Calculated properties

fluorinated m-HfO2(001) with 7.6 bridging F/nm², surface Hf atom (bonded to 4 O, 2 F and H; 1.1 Å below the adsorbate-free surface's top heavy atom) beside intact adsorbed B2H6, coverage 0.95 × 10¹⁴ cm⁻² by HSE06 ΔSCF on r²SCAN+rVV10 geometries (remark: its lab check passed, but had no case like this; one of several forms of this termination; the surface is metastable, as it has a lower form; its calibration, in a metal, may not carry over; at best metastable, as a reacted form is lower; less sure for a transition metal in a compound) -> binding energy Eb of the hafnium 4f7/2 level with respect to the vacuum level of the surface without adsorbates (calibrated to one measured line) 22.76 eV